Calculated properties

Calculations on cubic LaPd4Ag (F-43m, #216) with r²SCAN yield an imaginary part of the interband dielectric function at 3 eV of 11 and an imaginary part of the interband dielectric function at 5 eV of 9.2. Calculations on hexagonal YAg2Zn3 (P6/mmm, #191) with r²SCAN yield an imaginary part of the interband dielectric function at 3 eV of 10 and an imaginary part of the interband dielectric function at 5 eV of 6.8. Calculations on tetragonal Y2PtGa (P4/mmm, #123) with r²SCAN yield an imaginary part of the interband dielectric function at 3 eV of 9.7 and an imaginary part of the interband dielectric function at 5 eV of 8.4. With r²SCAN, we obtain for tetragonal YPd2Ag (P4/mmm, #123) an imaginary part of the interband dielectric function at 3 eV of 15 and an imaginary part of the interband dielectric function at 5 eV of 9.2. Calculations on orthorhombic TiW5 (Cmmm, #65) with r²SCAN yield an imaginary part of the interband dielectric function at 3 eV of 19 and an imaginary part of the interband dielectric function at 5 eV of 20. Calculations on cubic Hf6PtBi (Pm-3, #200) with r²SCAN yield an imaginary part of the interband dielectric function at 3 eV of 12 and an imaginary part of the interband dielectric function at 5 eV of 8.8. With r²SCAN, we obtain for BaAu4In (C2/m) an imaginary part of the interband dielectric function at 0.5 eV of 79, an imaginary part of the interband dielectric function at 0.75 eV of 51, an imaginary part of the interband dielectric function at 1 eV of 41, an imaginary part of the interband dielectric function at 1.25 eV of 34, an imaginary part of the interband dielectric function at 1.5 eV of 29 and an imaginary part of the interband dielectric function at 2 eV of 14. Calculations on tetragonal La2PdSn8 (P4/mmm, #123) with r²SCAN yield an imaginary part of the interband dielectric function at 0.5 eV of 114, an imaginary part of the interband dielectric function at 0.75 eV of 83, an imaginary part of the interband dielectric function at 1 eV of 77, an imaginary part of the interband dielectric function at 1.25 eV of 53, an imaginary part of the interband dielectric function at 1.5 eV of 34 and an imaginary part of the interband dielectric function at 2 eV of 22. Calculations on hexagonal Ti4CuAlN2 (P-6m2, #187) with r²SCAN yield an imaginary part of the interband dielectric function at 3 eV of 14 and an imaginary part of the interband dielectric function at 5 eV of 12. Calculations on tetragonal Ca2Pt4AgGe3 (P-4m2, #115) with r²SCAN yield an imaginary part of the interband dielectric function at 0.5 eV of 68, an imaginary part of the interband dielectric function at 0.75 eV of 44, an imaginary part of the interband dielectric function at 1 eV of 24, an imaginary part of the interband dielectric function at 1.25 eV of 23, an imaginary part of the interband dielectric function at 1.5 eV of 22 and an imaginary part of the interband dielectric function at 2 eV of 13. Calculations on BaYRh4 (F-43m) with r²SCAN yield an imaginary part of the interband dielectric function at 0.5 eV of 48, an imaginary part of the interband dielectric function at 0.75 eV of 61, an imaginary part of the interband dielectric function at 1 eV of 58, an imaginary part of the interband dielectric function at 1.25 eV of 42, an imaginary part of the interband dielectric function at 1.5 eV of 40 and an imaginary part of the interband dielectric function at 2 eV of 18. With r²SCAN, we obtain for hexagonal Sc3Ru2PdGa3 (P-62m, #189) an imaginary part of the interband dielectric function at 0.5 eV of 80, an imaginary part of the interband dielectric function at 0.75 eV of 75, an imaginary part of the interband dielectric function at 1 eV of 44, an imaginary part of the interband dielectric function at 1.25 eV of 28, an imaginary part of the interband dielectric function at 1.5 eV of 16 and an imaginary part of the interband dielectric function at 2 eV of 16.